DFT results

rev-vdW-DF2 run on the reaction SiH3OC(CH3)(CHC(CH3)(O))* → acac* + SiH3* on Rh(100), acac: acetylacetonate (remark: this method missed its lab check; it probably has a faster way to split; only an estimate, as no saddle converged; a reactant or product has no intact minimum) finished: ETS − E(gas-phase reactant) = -1.02 eV
rev-vdW-DF2 run on bond-breaking step MoOF₄* → MoOF₃* + fluorine adatom on molybdenum (110) with a preadsorbed CH₃ density of 7.1 nm⁻², 1.12 nm² cell (remark: this method missed its lab check on clean surfaces' barriers; the barrier may be too high, as the path starts above the reactants' lowest state; the layer rearranges into a higher form than its reference, and a lower one may exist; any barrier to entering the layer is left out) finished: ETS − E(gas-phase reactant) = -1.38 eV
rev-vdW-DF2 run on surface reaction SiH(CH₃)₃(ads) → SiH(CH₃)₂(ads) + CH₃(ads) on Ru(0001) at an initial CH₃ coverage of 5.9 nm⁻², 1.02 nm² cell (remark: this method missed its lab check on clean surfaces' barriers; any barrier to entering the layer is left out; only an estimate, as no saddle converged) finished: ETS − E(gas-phase reactant) = 0.12 eV
RPBE//rev-vdW-DF2 run on reaction Ir(cod)(Cp)* → Ir(cyclo[CCH2CH2CHCHCH2CH2CH])(Cp)* + H* on Ir(111) precovered with 5.6 CO per nm², 1.61 nm² cell, cod: 1,5-cyclooctadiene (remark: any barrier to entering the layer is left out) finished: ETS − E(gas-phase reactant) = 2.50 eV